DFT results

amorphous In-Ga oxide (In:Ga = 1:2), O atom (neighbours Ga at 1.75 Å (which has 3 O), In at 2.15 Å (5 O), In at 2.26 Å (7 O); 2.79 Å from the defect) at an O vacancy (charge +2; the missing O was bonded to 2 Ga; nearest metals Ga at 2.2 Å, Ga at 2.7 Å, Ga at 2.9 Å, In at 3.4 Å and In at 3.5 Å), 1 eV broadening, energy scale calibrated to ZnO's measured peak
functional: LAK with a full core hole on r2SCAN geometries
remark: not checked against measurements; a learned potential made the glass
peak cross-section of the O K-edge absorption (7th of 7 peaks): 0.43 Mb

amorphous In-Zn oxide (In:Zn = 2:1), O atom (neighbours In at 2.07 Å (which has 5 O), In at 2.12 Å (5 O), In at 2.16 Å (5 O)), defect-free, quenched sample 7, 1 eV broadening, energy scale calibrated to ZnO's measured peak
functional: r2SCAN with half a core hole
remark: not checked against measurements; a learned potential made the glass
peak cross-section of the O K-edge absorption (1st of 5 peaks): 0.99 Mb
peak cross-section of the O K-edge absorption (2nd of 5 peaks): 1.01 Mb
peak cross-section of the O K-edge absorption (3rd of 5 peaks): 1.06 Mb
peak cross-section of the O K-edge absorption (4th of 5 peaks): 0.63 Mb
peak cross-section of the O K-edge absorption (5th of 5 peaks): 0.41 Mb

amorphous InGaZnO4 of low density (5.24 g/cm³), O atom (of a hydroxyl; neighbours Zn at 2.11 Å (which has 4 O), In at 2.28 Å (6 O), In at 2.37 Å (6 O); H at 0.975 Å; 0.97 Å from the defect) at interstitial H (charge +1; as a hydroxyl; nearest metals Zn at 2.5 Å, Zn at 2.5 Å, In at 2.8 Å, In at 2.8 Å and Ga at 2.9 Å), 1 eV broadening, energy scale calibrated to ZnO's measured peak
functional: LAK with a full core hole on r2SCAN geometries
remark: not checked against measurements; a learned potential made the glass; includes a lasting rearrangement of the glass
peak cross-section of the O K-edge absorption (1st of 2 peaks): 1.33 Mb
peak cross-section of the O K-edge absorption (2nd of 2 peaks): 0.88 Mb

amorphous In-Zn oxide (In:Zn = 5:1), O atom (neighbours In at 2.11 Å (which has 6 O), Zn at 2.14 Å (5 O), In at 2.15 Å (5 O), In at 2.20 Å (6 O)), defect-free, quenched sample 4, 1 eV broadening, energy scale calibrated to ZnO's measured peak
functional: r2SCAN with half a core hole
remark: not checked against measurements; a learned potential made the glass
peak cross-section of the O K-edge absorption (1st of 3 peaks): 1.12 Mb
peak cross-section of the O K-edge absorption (2nd of 3 peaks): 0.90 Mb
peak cross-section of the O K-edge absorption (3rd of 3 peaks): 0.92 Mb

amorphous In-Ga-Zn oxide (In:Ga:Zn = 1:4:1), O atom (neighbours Ga at 1.85 Å (which has 4 O), Ga at 1.95 Å (5 O), In at 2.10 Å (5 O); 2.66 Å from the defect) at an O vacancy (charge 0; the missing O was bonded to 3 In and 1 Ga; nearest metals Ga at 1.6 Å, In at 1.8 Å, In at 2.6 Å, In at 2.7 Å and Ga at 3.2 Å), 1 eV broadening, energy scale calibrated to ZnO's measured peak
functional: r2SCAN with a full core hole
remark: not checked against measurements; a learned potential made the glass
peak cross-section of the O K-edge absorption (1st of 3 peaks): 1.05 Mb
peak cross-section of the O K-edge absorption (2nd of 3 peaks): 0.69 Mb
peak cross-section of the O K-edge absorption (3rd of 3 peaks): 0.63 Mb

amorphous Ga-Zn oxide (Ga:Zn = 5:1), O atom (neighbours Ga at 1.82 Å (which has 4 O), Ga at 1.95 Å (4 O), Zn at 1.99 Å (4 O)), defect-free, quenched sample 6, 1 eV broadening, energy scale calibrated to ZnO's measured peak
functional: r2SCAN with a full core hole
remark: not checked against measurements; a learned potential made the glass
peak cross-section of the O K-edge absorption (1st of 5 peaks): 1.02 Mb
peak cross-section of the O K-edge absorption (2nd of 5 peaks): 0.81 Mb
peak cross-section of the O K-edge absorption (3rd of 5 peaks): 0.68 Mb
peak cross-section of the O K-edge absorption (4th of 5 peaks): 0.60 Mb
peak cross-section of the O K-edge absorption (5th of 5 peaks): 0.48 Mb

amorphous ternary oxide containing indium and gallium in a mole ratio of 2 to 1, O atom (neighbours Ga at 1.87 Å (which has 4 O), Ga at 1.91 Å (4 O), In at 2.33 Å (6 O), In at 2.37 Å (7 O); 3.96 Å from the defect) at an O vacancy (charge 0; the missing O was bonded to 3 In and 1 Ga; nearest metals In at 2.0 Å, In at 2.1 Å, In at 2.1 Å, Ga at 2.3 Å and Ga at 4.0 Å), 1 eV broadening, energy scale calibrated to ZnO's measured peak
functional: LAK with a full core hole on r2SCAN geometries
remark: not checked against measurements; a learned potential made the glass; it may ionize in a larger cell
peak cross-section of the O K-edge absorption (1st of 4 peaks): 1.03 Mb
peak cross-section of the O K-edge absorption (2nd of 4 peaks): 1.09 Mb
peak cross-section of the O K-edge absorption (3rd of 4 peaks): 0.50 Mb
peak cross-section of the O K-edge absorption (4th of 4 peaks): 0.45 Mb

amorphous ternary oxide containing indium and gallium in a mole ratio of 1 to 1, O atom (neighbours Ga at 1.86 Å (which has 4 O), In at 2.12 Å (5 O), In at 2.14 Å (5 O); 2.19 Å from the defect) at an O vacancy (charge +2; the missing O was bonded to 1 In and 2 Ga; nearest metals Ga at 1.8 Å, Ga at 2.3 Å, In at 2.5 Å, In at 3.1 Å and In at 3.4 Å), 1 eV broadening, energy scale calibrated to ZnO's measured peak
functional: r2SCAN with a full core hole
remark: not checked against measurements; a learned potential made the glass
peak cross-section of the O K-edge absorption (1st of 2 peaks): 1.05 Mb
peak cross-section of the O K-edge absorption (2nd of 2 peaks): 0.42 Mb

amorphous Ga-Zn oxide (Ga:Zn = 1:5), O atom (neighbours Zn at 1.79 Å (which has 3 O), Zn at 1.91 Å (4 O), Zn at 1.91 Å (4 O); 3.02 Å from the defect) at an O vacancy (charge 0; the missing O was bonded to 1 Ga and 2 Zn; nearest metals Ga at 1.5 Å, Zn at 1.5 Å, Zn at 2.2 Å, Zn at 3.2 Å and Zn at 3.6 Å), 1 eV broadening, energy scale calibrated to ZnO's measured peak
functional: r2SCAN with a full core hole
remark: not checked against measurements; a learned potential made the glass
peak cross-section of the O K-edge absorption (1st of 4 peaks): 0.90 Mb
peak cross-section of the O K-edge absorption (2nd of 4 peaks): 0.77 Mb
peak cross-section of the O K-edge absorption (3rd of 4 peaks): 0.52 Mb
peak cross-section of the O K-edge absorption (4th of 4 peaks): 0.53 Mb

a-InGaZnO (In:Ga:Zn = 3:2:1), O atom (neighbours Ga at 1.88 Å (which has 4 O), Ga at 1.95 Å (3 O), Zn at 2.01 Å (5 O), In at 2.32 Å (5 O); 2.52 Å from the defect) at an O vacancy (charge 0; the missing O was bonded to 2 In, 1 Ga and 1 Zn; nearest metals Zn at 1.5 Å, Ga at 1.7 Å, In at 2.2 Å, In at 2.7 Å and In at 3.2 Å), 1 eV broadening, energy scale calibrated to ZnO's measured peak
functional: r2SCAN with a full core hole
remark: not checked against measurements; a learned potential made the glass
peak cross-section of the O K-edge absorption (1st of 2 peaks): 1.16 Mb
peak cross-section of the O K-edge absorption (2nd of 2 peaks): 0.69 Mb

a-InGaZnO (In:Ga:Zn = 1:3:6), O atom (of a hydroxyl; neighbours Zn at 2.02 Å (which has 4 O), Zn at 2.08 Å (4 O), In at 2.46 Å (5 O); H at 0.989 Å; 0.99 Å from the defect) at interstitial H (charge +1; as a hydroxyl; nearest metals Zn at 2.2 Å, Zn at 2.4 Å, Ga at 2.4 Å, In at 2.7 Å and Zn at 2.8 Å), 1 eV broadening, energy scale calibrated to ZnO's measured peak
functional: LAK with a full core hole on r2SCAN geometries
remark: not checked against measurements; a learned potential made the glass
peak cross-section of the O K-edge absorption (1st of 3 peaks): 1.01 Mb
peak cross-section of the O K-edge absorption (2nd of 3 peaks): 1.14 Mb
peak cross-section of the O K-edge absorption (3rd of 3 peaks): 0.41 Mb

a-InGaZnO (In:Ga:Zn = 2:1:3), O atom (neighbours Zn at 1.94 Å (which has 4 O), Zn at 1.97 Å (4 O), In at 2.08 Å (5 O), Zn at 2.47 Å (5 O); 3.86 Å from the defect) at an O vacancy (charge +2; the missing O was bonded to 1 In and 3 Zn; nearest metals Zn at 1.9 Å, Zn at 2.1 Å, In at 2.5 Å, Zn at 2.6 Å and Zn at 3.1 Å), 1 eV broadening, energy scale calibrated to ZnO's measured peak
functional: LAK with a full core hole on r2SCAN geometries
remark: not checked against measurements; a learned potential made the glass
peak cross-section of the O K-edge absorption (1st of 3 peaks): 0.75 Mb
peak cross-section of the O K-edge absorption (2nd of 3 peaks): 0.88 Mb
peak cross-section of the O K-edge absorption (3rd of 3 peaks): 0.62 Mb

amorphous ternary oxide containing gallium and zinc in a mole ratio of 2 to 1, O atom (of a hydroxyl; neighbours Zn at 2.03 Å (which has 4 O), Ga at 2.09 Å (5 O), Zn at 2.09 Å (4 O); H at 0.973 Å; 0.97 Å from the defect) at interstitial H (charge +1; as a hydroxyl; nearest metals Ga at 2.3 Å, Zn at 2.5 Å, Zn at 2.5 Å, Ga at 2.9 Å and Ga at 3.1 Å), 1 eV broadening, energy scale calibrated to ZnO's measured peak
functional: r2SCAN with a full core hole
remark: not checked against measurements; a learned potential made the glass
peak cross-section of the O K-edge absorption (1st of 3 peaks): 1.71 Mb
peak cross-section of the O K-edge absorption (2nd of 3 peaks): 1.01 Mb
peak cross-section of the O K-edge absorption (3rd of 3 peaks): 0.51 Mb

a-InGaZnO (In:Ga:Zn = 1:1:4), mean spectrum of 48 random O atoms, defect-free, 1 eV broadening, energy scale calibrated to ZnO's measured peak
functional: r2SCAN with a full core hole
remark: not checked against measurements; a learned potential made the glass
peak cross-section of the O K-edge absorption (the only peak): 0.96 Mb

a-InGaZnO (In:Ga:Zn = 2:3:1), O atom (neighbours Zn at 2.00 Å (which has 4 O), Ga at 2.05 Å (5 O), In at 2.15 Å (6 O), In at 2.32 Å (6 O)), defect-free, quenched sample 2, 1 eV broadening, energy scale calibrated to ZnO's measured peak
functional: r2SCAN with half a core hole
remark: not checked against measurements; a learned potential made the glass
peak cross-section of the O K-edge absorption (1st of 3 peaks): 1.61 Mb
peak cross-section of the O K-edge absorption (2nd of 3 peaks): 0.79 Mb
peak cross-section of the O K-edge absorption (3rd of 3 peaks): 0.50 Mb

amorphous ternary oxide containing gallium and zinc in a mole ratio of 1 to 2, O atom (neighbours Ga at 1.81 Å (which has 4 O), Zn at 1.92 Å (4 O), Zn at 1.94 Å (4 O)), defect-free, quenched sample 1, 1 eV broadening, energy scale calibrated to ZnO's measured peak
functional: r2SCAN with a full core hole
remark: not checked against measurements; a learned potential made the glass
peak cross-section of the O K-edge absorption (1st of 3 peaks): 0.92 Mb
peak cross-section of the O K-edge absorption (2nd of 3 peaks): 0.87 Mb
peak cross-section of the O K-edge absorption (3rd of 3 peaks): 0.63 Mb

amorphous ternary oxide containing gallium and zinc in a mole ratio of 1 to 1, O atom (neighbours Zn at 1.82 Å (which has 3 O), Zn at 1.86 Å (4 O), Zn at 1.97 Å (4 O); 3.28 Å from the defect) at an O vacancy (charge 0; the missing O was bonded to 2 Ga and 2 Zn; nearest metals Ga at 1.4 Å, Ga at 1.6 Å, Zn at 2.3 Å, Zn at 2.8 Å and Zn at 2.9 Å), 1 eV broadening, energy scale calibrated to ZnO's measured peak
functional: r2SCAN with a full core hole
remark: not checked against measurements; a learned potential made the glass
peak cross-section of the O K-edge absorption (1st of 3 peaks): 0.81 Mb
peak cross-section of the O K-edge absorption (2nd of 3 peaks): 0.85 Mb
peak cross-section of the O K-edge absorption (3rd of 3 peaks): 0.48 Mb

amorphous ternary oxide containing indium and zinc in a mole ratio of 1 to 1, O atom (of a hydroxyl; neighbours In at 2.19 Å (which has 5 O), In at 2.27 Å (6 O), In at 2.29 Å (6 O); H at 0.987 Å; 0.99 Å from the defect) at interstitial H (charge +1; as a hydroxyl; nearest metals In at 2.6 Å, In at 2.7 Å, In at 2.8 Å, Zn at 3.0 Å and In at 3.1 Å), 1 eV broadening, energy scale calibrated to ZnO's measured peak
functional: r2SCAN with half a core hole
remark: not checked against measurements; a learned potential made the glass
peak cross-section of the O K-edge absorption (1st of 2 peaks): 0.65 Mb
peak cross-section of the O K-edge absorption (2nd of 2 peaks): 1.59 Mb

a-InGaZnO (In:Ga:Zn = 1:2:1), O atom (neighbours Ga at 1.83 Å (which has 4 O), Ga at 1.85 Å (5 O), Zn at 1.97 Å (4 O), Ga at 2.31 Å (4 O); 3.03 Å from the defect) at an O vacancy (charge 0; the missing O was bonded to 1 In and 2 Ga; nearest metals Ga at 1.5 Å, Ga at 1.6 Å, In at 2.3 Å, Zn at 2.9 Å and Zn at 2.9 Å), 1 eV broadening, energy scale calibrated to ZnO's measured peak
functional: r2SCAN with half a core hole
remark: not checked against measurements; a learned potential made the glass
peak cross-section of the O K-edge absorption (1st of 3 peaks): 1.13 Mb
peak cross-section of the O K-edge absorption (2nd of 3 peaks): 1.00 Mb
peak cross-section of the O K-edge absorption (3rd of 3 peaks): 0.69 Mb

amorphous-phase In2O3, O atom (neighbours In at 2.05 Å (which has 5 O), In at 2.07 Å (5 O), In at 2.09 Å (6 O)), defect-free, quenched sample 6, 1 eV broadening, energy scale calibrated to ZnO's measured peak
functional: r2SCAN with half a core hole
remark: not checked against measurements; a learned potential made the glass
peak cross-section of the O K-edge absorption (1st of 3 peaks): 1.01 Mb
peak cross-section of the O K-edge absorption (2nd of 3 peaks): 0.96 Mb
peak cross-section of the O K-edge absorption (3rd of 3 peaks): 0.46 Mb

amorphous Ga2O3, O atom (neighbours Ga at 1.84 Å (which has 4 O), Ga at 1.84 Å (4 O), Ga at 1.90 Å (4 O)), defect-free, quenched sample 6, rearranged to a lower form, 1 eV broadening, energy scale calibrated to ZnO's measured peak
functional: r2SCAN with half a core hole
remark: not checked against measurements; a learned potential made the glass
peak cross-section of the O K-edge absorption (the only peak): 1.65 Mb

a-InGaZnO (In:Ga:Zn = 2:2:1), O atom (of a hydroxyl; neighbours Ga at 1.86 Å (which has 4 O), In at 2.09 Å (6 O); H at 1.034 Å; 1.03 Å from the defect) at interstitial H (charge +1; as a hydroxyl; nearest metals Ga at 2.5 Å, Ga at 2.5 Å, In at 2.6 Å, Ga at 2.7 Å and In at 3.1 Å), 1 eV broadening, energy scale calibrated to ZnO's measured peak
functional: r2SCAN with a full core hole
remark: not checked against measurements; a learned potential made the glass
peak cross-section of the O K-edge absorption (1st of 4 peaks): 0.66 Mb
peak cross-section of the O K-edge absorption (2nd of 4 peaks): 0.92 Mb
peak cross-section of the O K-edge absorption (3rd of 4 peaks): 1.38 Mb
peak cross-section of the O K-edge absorption (4th of 4 peaks): 0.66 Mb

a-InGaZnO (In:Ga:Zn = 2:1:1), O atom (neighbours Ga at 1.88 Å (which has 4 O), Ga at 2.01 Å (4 O), Zn at 2.07 Å (4 O), In at 2.24 Å (5 O); 2.52 Å from the defect) at an O vacancy (charge +2; the missing O was bonded to 2 Ga and 1 Zn; nearest metals Ga at 1.8 Å, Zn at 1.9 Å, Ga at 2.7 Å, Ga at 2.7 Å and Ga at 3.4 Å), 1 eV broadening, energy scale calibrated to ZnO's measured peak
functional: LAK with a full core hole on r2SCAN geometries
remark: not checked against measurements; a learned potential made the glass
peak cross-section of the O K-edge absorption (1st of 2 peaks): 1.38 Mb
peak cross-section of the O K-edge absorption (2nd of 2 peaks): 0.92 Mb

a-InGaZnO (In:Ga:Zn = 4:1:1), O atom (neighbours Zn at 1.96 Å (which has 4 O), In at 2.12 Å (5 O), In at 2.20 Å (6 O), In at 2.24 Å (5 O)), defect-free, quenched sample 5, rearranged to a lower form, 1 eV broadening, energy scale calibrated to ZnO's measured peak
functional: r2SCAN with half a core hole
remark: not checked against measurements; a learned potential made the glass
peak cross-section of the O K-edge absorption (1st of 2 peaks): 1.50 Mb
peak cross-section of the O K-edge absorption (2nd of 2 peaks): 0.75 Mb